Computed values

## Sr2PtI [P2_1/m]
DFT-PBEsol results
average distance between Sr and its 4 nearest neighbours: 3.162 Å